Relaxed structures from a DFT study of these cases:
- a (001) superlattice of rock-salt MgO and ZnO; 3 and 1 cation planes in turn, stress-free
- wurtzite ZnO; stress-free

They can include metastable forms, forms that only their symmetry keeps from distorting, and reference structures, such as a clean host or a free molecule. Many lattices were held, and may come from another functional. Learned potentials proposed many of the starting structures, and made any amorphous part.

A crystal, started in the rock salt structure (Mg3ZnO4), relaxed in PBEsol with the lattice free:
{"group": "P4/mmm", "cell": {"a": 2.99, "c": 8.444}, "sites": [["Mg", "1b", 0, 0, 0.5], ["Mg", "2h", 0.5, 0.5, 0.249], ["O", "1c", 0.5, 0.5, 0], ["O", "1d", 0.5, 0.5, 0.5], ["O", "2g", 0, 0, 0.2522], ["Zn", "1a", 0, 0, 0]]}

A crystal, started in the rock salt structure (Mg3ZnO4), relaxed in r2SCAN+rVV10 with the lattice free:
{"group": "P4/mmm", "cell": {"a": 2.976, "c": 8.41}, "sites": [["Mg", "1b", 0, 0, 0.5], ["Mg", "2h", 0.5, 0.5, 0.2497], ["O", "1c", 0.5, 0.5, 0], ["O", "1d", 0.5, 0.5, 0.5], ["O", "2g", 0, 0, 0.2528], ["Zn", "1a", 0, 0, 0]]}

A crystal, started in the rock salt structure (Mg3ZnO4), relaxed in LDA with the lattice free:
{"group": "P4/mmm", "cell": {"a": 2.955, "c": 8.346}, "sites": [["Mg", "1b", 0, 0, 0.5], ["Mg", "2h", 0.5, 0.5, 0.2491], ["O", "1c", 0.5, 0.5, 0], ["O", "1d", 0.5, 0.5, 0.5], ["O", "2g", 0, 0, 0.2522], ["Zn", "1a", 0, 0, 0]]}
